DFT results

Within DFT-LDA, a neutral Te-on-Y antisite defect (Te_Y) (next to 3 In, 2 Te and 10 Y) in In3Y10Te3 in #189 (32-atom cell, from the pure elements) (remark: doubtful: it includes the strain energy of another functional's geometry) is found to have an E_f of 0.57 eV.

The (100) surface plane of RuLaGe in #129 (17.2 Å film) was studied in HISS, where its calculated energy band gap equals 0.00 eV.